bare hexagonal La2O3(0001), ordered monolayer of the carboxylic acid C11H5F17O2 (R-COOH → RCOO* + H*, R = 1H,1H,2H,2H-perfluorodecyl, H* on a surface anion), 3.74 molecules per nm², 2 per cell | r²SCAN+rVV10 on rev-vdW-DF2 geometries (remark: this kind of calculation missed its lab check; such changes were mostly too negative; includes a rearrangement of the surface) | change in work function on coating (the step in the vacuum level, with no band bending) 1.50 eV
one Fe atom on free-standing monolayer h-BN with a six-atom hole (one ring) whose 6 rim atoms each carry one H | rev-vdW-DF2 on r²SCAN+rVV10 geometries (remark: the same calculation in r2SCAN+rVV10 missed its lab check) | energy relative to the free atom (at the transition state for passing through) -0.34 eV | energy relative to an adatom on the pristine sheet (at the transition state for passing through) -0.05 eV
the transition state of the gas-phase protolysis In(CH3)F2 + HF → InF3 + CH4, singlet path | ωB97X-D3(BJ) | In-C distance (breaking bond) 2.28 Å | In-C Mayer bond order (breaking bond) 0.65 | H-F distance (breaking bond) 1.20 Å | H-F Mayer bond order (breaking bond) 0.40 | In-F distance (forming bond) 2.14 Å | In-F Mayer bond order (forming bond) 0.43
t-ZrO2, substitutional zinc impurity at the zirconium site | HSE06 hybrid DFT (remark: this charge state isn't settled) | distance from the Zn atom to its nearest neighbour, O (charge +1) 1.97 Å | displacement of the Zn atom from the lattice site (charge +1) 0.24 Å | displacement of the Zn atom from the lattice site (charge 0) 0.17 Å
second transition state in the aqueous oxidation of the Ge-Si bond of GeH(SiH3)(OH)-SiH3 (a cluster model of SiGe) by H2O2 with HCl, 3 further explicit waters, etchant at 1 mol/L, its parts already together, multistep oxidation; at this point: Ge-Si breaks | B3LYP-D4/C-PCM | Ge-Si distance (bond to the leaving group) 2.543 Å | magnitude of the imaginary frequency 121 cm-1
cristobalite-like GeSe2 in I-42d, interstitial N | HSE06 hybrid DFT (remark: a lower state may be missing; a further charge may be stable; this method missed its lab check) | highest stable charge 1 e | lowest stable charge -1 e
gas-phase dissociative ionization e⁻ + Ru(vtms)(CO)3 → Ru(vtms)(CO)2⁺ + CO + 2 e⁻, vtms: vinyltrimethylsilane | B2GP-PLYP-D3(BJ)//ωB97X-D3(BJ) (remark: not checked against measurements) | thermochemical threshold energy at 0 K 8.47 eV
GaP, complex of a substitutional sulfur impurity at the phosphorus site and interstitial hydrogen, charge 0, C3v symmetry, local vibrational mode: the highest of 3 found about its light atoms, mainly a stretch of Ga-H | HSE06 at r²SCAN's lattice | harmonic wavenumber (64-site cell, one k-point) 1677 cm-1
C_Si at the coincidence-site interface between C54 TiSi2(001) and Ru(0001), substituting for Si 1.0 Å from the interface plane, one solute atom per 0.79 nm², matched at 1:3 surface cells, rotated by 29.9°, Ru strained by 2% and 1.4%, with a the shortest axis and c the longest | r2SCAN meta-GGA (remark: not checked against measurements; an idealized interface, with no sites tried inside the Ru; the solute relaxes over 1 Å off that site) | segregation energy from its most stable form, off the lattice sites beside an empty Si site, in bulk TiSi2 (negative if bound) -0.54 eV
GaAs, complex of a substitutional silicon impurity at the arsenic site and interstitial lithium, charge 0, atom: Ga with 1 Si at 2.42 Å, 3 As at 2.46 to 2.52 Å and 1 Li at 2.80 Å, 2.4 Å from the defect | r²SCAN ΔSCF (remark: such values missed their lab check, which had only other elements; one k-point can split like atoms by about 0.3 eV) | core-level Ga 2p binding-energy shift (relative to the perfect crystal) -0.25 eV | initial-state part of the Ga 2p shift (relative to the perfect crystal) -0.20 eV | final-state (screening) part of the Ga 2p shift (relative to the perfect crystal) -0.05 eV
inward diffusion of O at the Si-terminated ZrSi2(021) surface, axes c < a < b, 1.6 O atoms/nm², from its most stable site on the surface to that up to 2.58 Å deep | r²SCAN+rVV10 + harmonic transition-state theory on rescaled rev-vdW-DF2 geometries and vibrations (remark: not checked against measurements; a lower route may have been missed) | log10 of the rate constant in s⁻¹ (200 °C) -16.3 | log10 of the rate constant in s⁻¹ (300 °C) -11.2 | log10 of the rate constant in s⁻¹ (400 °C) -7.6
GaSb in F-43m, Ga primary knock-on atom (PKA), bonded to 4 Sb, 144-atom cell at 0 K, kicked along [0.34 0.92 -1], 49° from pointing at a bonded neighbour, on a line that passes 1.1 Å from the Ga atom 4.2 Å ahead, one trajectory after a recoil of 6.91 eV | HSE06 on r²SCAN geometries (remark: not checked against measurements) | potential energy over the perfect crystal's (at the trajectory's highest frame) 6.74 eV